Computed values

Q: What does DFT-PBE give for tetragonal VF$_2$Cl in P4/mmm, tetragonal (+1.5% biaxial strain in the (110) plane)?
A: The V/N is 18.4 Å^3/atom.

Q: What does DFT-PBE give for trigonal yttrium scandium indium nitride (YScInN$_3$) in P$\bar{3}$m1, trigonal (+2% biaxial strain in the (0001) plane)?
A: The hole effective mass (harmonic mean over directions) is 0.597 m_e and the mean in-plane stress (negative in compression) is 7.126 GPa.